According to G0W0 from r²SCAN, Ca2ScNbO6 in P21/c has a calculated difference between the direct and fundamental G0W0 band gaps without excitonic effects of 0.00 eV.